When Au diffusion in bulk Rh is calculated with RPBE (remark: the same calculation in r2SCAN missed its lab check), the substitutional Au energy relative to the most stable Au site there is 0.00 eV and the E(Au_Rh + V_Rh pair) − E(most stable Au state there) is 1.46 eV.